First-principles data

Q: What does PBEsol give for the (10-10) surface of Au2Ag7 (space group P-62m) (13.7 Å film)?
A: The DOS near EF (about ±0.2 eV) is 0.275 states/eV per atom.

Q: What does r²SCAN give for In4Sb3Se (space group I-42m, tetragonal)?
A: The cell length a is 6.570 angstrom and the c lattice constant is 13.01 angstrom.

Q: What does r²SCAN give for In_Au in TiAu4 (space group C2/m, monoclinic) (1 of 24 replaced)?
A: The substitution energy is 0.7 eV.

Task: estimate the PBEsol result for neutral Y_Au (next to 6 Au and 8 Y) in Y4Au5In (space group P4/mmm, tetragonal) (40-atom host supercell) (remark: doubtful: the average over energy may be far from the value at the Fermi level itself, and can even change the other way).
Answer: DOS near EF (about ±0.4 eV) 0.707 states/eV per atom

Q: What does r²SCAN give for W4Ge3Si5 (space group Amm2)?
A: The cell length a is 9.211 angstrom, the cell parameter along the b axis is 4.607 angstrom and the c lattice constant is 7.942 angstrom.

Q: What does PBEsol give for strontium orthosilicate (Sr2SiO4) (space group Fddd, orthorhombic) (remark: without LO-TO splitting)?
A: The maximum zone-center phonon frequency (no LO-TO splitting) is 881 cm^-1.

Q: What does PBEsol give for Se_Cl in uranium nitride chloride (UNCl) (space group P4/nmm, tetragonal) (x_Se = 12.5%)?
A: The cell length a is 3.812 angstrom, the c lattice constant is 6.925 angstrom, the average distance from the impurity site to the 13 nearest atoms is 3.174 angstrom and the atomic volume change ΔΩ/Ω0 is -0.769 %.

Q: What does HISS give for the (100) surface of MgCoGe (space group P4/nmm) (13.4 Å film) (remark: doubtful: it includes the strain energy of another functional's geometry)?
A: The surface formation energy is 1.7 J m⁻².

Q: What does HSE06 give for the (010) surface of URuB4 (space group Cmmm) (14.0 Å film) (remark: doubtful: it includes the strain energy of another functional's geometry)?
A: The surface formation energy is 3.0 J m⁻².

Task: estimate the HSE06 result for neutral Vac_Ca (12-fold site) in Ca4Cu (space group Pm-3m, cubic) (copper-rich, 40 atoms/cell) (remark: doubtful: it includes the strain energy of another functional's geometry).
Answer: E_form 0.8 eV

Q: What does r²SCAN give for the Cs2MoOBr5 (100) surface (space group I4mm, tetragonal) (7.5 Å thick)?
A: The E_vac − E_CBM is 4.4 eV.

Task: estimate the PET-OMat-S (machine-learned potential) result for Mn2FePtNiPd7 (space group Cm).
Answer: average volume per atom 15 Å³/atom

Q: What does r2SCAN+rVV10 give for Ca5VO6 (space group C2/m) (remark: not the ground state)?
A: The maximum spin magnetic moment on a single atom is 2.411 Bohr magnetons.

Task: estimate the r²SCAN result for Ru_Mn (site 1 of 3) in Li7Mn5O12 (space group P2/m, monoclinic) (1 of 10 replaced) (remark: doubtful).
Answer: DOS near EF (about ±0.4 eV) 0.069 states/eV per atom, spin polarisation near the Fermi level 87.65 %, total spin magnetic moment of the cell 31 Bohr magnetons and maximum spin magnetic moment on a single atom 3.438 Bohr magnetons

Q: What does LDA give for a neutral Cd-on-Zn antisite (site 4 of 4) in Mg3CdZn4S8 (space group P3m1) (64-atom cell, from the pure elements) (remark: doubtful: it includes the strain energy of another functional's geometry)?
A: The E_form is 0.4 eV.

Q: What does PET-OMat-S (machine-learned potential) give for the (110) surface of MnRuIrGe (space group F-43m) (6.3 Å film)?
A: The surface formation energy is 1.6 J m⁻².

Q: What does PBEsol+D3 give for MgZnS2 (space group Pmc21)?
A: The calculated minimum direct energy gap is 2.520 eV.

Task: estimate the r²SCAN result for the CoCu2Al8 (001) surface (space group C2/m, monoclinic) (5.0 Å thick).
Answer: calculated E_gap 0.0 eV

Q: What does PBEsol give for P substituting for Si (site 3 of 5) in GeSi5 (space group Cc) (1 in 60)?
A: The substitution energy is 0.1 eV.

Q: What does MS0 give for a neutral Ba vacancy (12-fold site) in Ba3LaFe2O9 (space group P-3m1) (30-atom cell, from the pure elements) (remark: doubtful: it includes the strain energy of another functional's geometry)?
A: The E_form is 7.6 eV.

Q: What does PBEsol give for Sr2Ca2MgIn3 (space group R3m, rhombohedral)?
A: The calculated E_gap is 0.0 eV.

Q: What does mBEEF give for CaMg4Ir (space group Pmma, orthorhombic)?
A: The DOS near EF (about ±0.4 eV) is 0.481 states/eV per atom.

Task: estimate the MACE-MPA-0 (machine-learned potential) result for Sr3Zr2PbO9 (space group P-3m1).
Answer: highest phonon frequency at q = 0 for the cell used in the calculation 780.8 cm^-1

Q: What does SevenNet-l3i5 (machine-learned potential) give for ordered Zr1.5Ti0.5B (space group Cm, monoclinic)?
A: The polycrystalline shear modulus in the Voigt-Reuss-Hill approximation is 52.45 GPa, the polycrystalline Young's modulus (Hill) is 137.8 GPa, the highest phonon frequency at q = 0 for the cell used in the calculation is 627.5 cm^-1, the ΔE_mix vs. C2/m Zr2B and C2/m Ti2B is 33.91 meV per atom, the Poisson's ratio (Hill) is 0.314 and the polycrystalline longitudinal sound velocity is 5.721 km s⁻¹.

Q: What does r²SCAN give for BaSrVO4 (space group Cmcm, orthorhombic)?
A: The average volume per atom is 14 Å³/atom.

Q: What does vdW-DF3-opt2 give for Rh2CuGe (space group Fm-3m, cubic)?
A: The DOS near EF (about ±0.4 eV) is 0.449 states/eV per atom.

Task: estimate the PBEsol result for Pt_Zn in LN-type zinc metatitanate (1 of 8 replaced).
Answer: substitution energy 4.0 eV

Q: What does HSE06 give for the Cs3PtO4 (100) surface (space group I4/mmm, tetragonal) (10.1 Å thick)?
A: The electron work function is 4.6 eV.

Task: estimate the HSE06 result for the Sc4RuZnGa2 (10-10) surface (space group R-3m, rhombohedral) (5.3 Å thick).
Answer: electron work function 3.5 eV

Task: estimate the HSE06 result for Sc2AlSi2 (space group P4/mbm).
Answer: DOS near EF (about ±0.4 eV) 0.285 states/eV per atom

Q: What does r²SCAN give for the (11-20) surface of RaSnF6 (space group R-3) (3.8 Å film)?
A: The calculated minimum direct energy gap is 6.511 eV.

Task: estimate the r²SCAN result for As substituting for Si in Li4Pt3Si (space group R32) (1 in 4).
Answer: substitution energy 0.9 eV